gaseous AsMe2(NEt2), name: (diethylamino)dimethylarsine by ωB97X-D3(BJ) -> minimum As–C distance between central atom and ligand 1.952 angstrom, longest center-to-ligand As–C distance 1.962 angstrom, distance between the arsenic and nitrogen atoms 1.848 angstrom, C–As–C interatomic angle 96 °, smallest C–As–N valence angle 99 °, largest ∠C–As–N 103 °